Simulation summary

crystal & space group & system & method & remark & result & experimental value \\
\hline
α-Al2O3 & R-3c & Zr substituting for Al, 1 in 16 & PBE & - & a-axis length 4.872 Å; c lattice constant 13.24 Å; ⟨d⟩ from the doped site to its 6 NNs 2.141 Å; change in average atomic volume 3.447 % & - \\
sodalite-type Ca₄Al₆O₁₃ & - & - & PBE & - & calculated energy gap 4.1 eV & - \\
IrNiGe2 & Pmn21 & - & PBE & - & formation energy -0.3 eV per atom & - \\
ε-MoO₃ & - & two-dimensional crystal, 3-layer-thick film & vdW-DF-C09 & - & hole effective mass (harmonic mean over directions) 1.155 m0 & - \\
Li & - & (0001)-oriented slab, ca. 10 Å thick, outermost lithium exchanged for gold & PBEsol & - & E_vac − EF 4.6 eV & - \\
Sb₂S₃ & R3̄m & selenium dopant on a sulfur site (SeS) (3-fold site), 1 out of 21 & LDA & doubtful: it includes the strain energy of another functional's geometry & ΔE_sub 0.1 eV & - \\
Pt₂AgCu₄Al₃ & Cm & - & PBE & - & shortest interatomic distance 2.445 Å & - \\
Y₃AlO₆ & Cmc2₁ & - & RPBE & doubtful & electron effective mass m* 0.65 m0 & - \\
Si2N2O & Cmc21 & (110) surface, 14.1 Å film & PBE & doubtful: it includes the strain energy of another functional's geometry & E_surf 1.8 J/m^2 & - \\
Mn₅O₈ & C2/m & neutral vacancy on the manganese sublattice (VMn) (site 1 of 3), 26-atom simulation cell & PBE & doubtful: this method may have relaxed the cell to another structure than the given one & total spin magnetic moment of the cell 5 μB; maximum site-projected spin moment 3.580 μB & - \\
rock-salt NaCl & Fm-3m & (110) surface, 9.9 Å film & WC & - & conduction band minimum below the vacuum level 1.9 eV & NaCl (rock salt, Fm-3m): electron affinity 0.5 eV (single crystal, from lowering of Na work function at Na colloids in NaCl, photoconductivity versus photoemission threshold) \\
α-MgCl₂ & R3̄m & two-dimensional crystal, 2-layer-thick film & PBE+D3(BJ) & - & conduction band minimum below the vacuum level 2.3 eV & - \\
Sb₂Te₃ & - & bismuth dopant on a tellurium site (BiTe) (3-fold site) in a sheet, 1 out of 21 & r2SCAN & - & a-axis length 4.290 Å; thickness d from the bottommost to the topmost atom 7.610 Å; ⟨d⟩ from the doped site to its 3 NNs 3.002 Å; change in the in-plane area per atom -0.211 % & - \\
SnSi₂CGe₂ & Cm & - & PET-MAD-S 1.6 (machine-learned potential) & - & bulk modulus B 92 GPa & - \\
Ga₅P₄As & Imm2 & (100)-oriented surface, d_slab = 7.9 Å & PBE & - & E_surf 0.7 J/m^2 & - \\
BiSb₃S₃Te₃ & Cm & two-dimensional crystal, 1 layer thick & HSE06@PBE & doubtful & conduction band minimum below the vacuum level 4.7 eV & - \\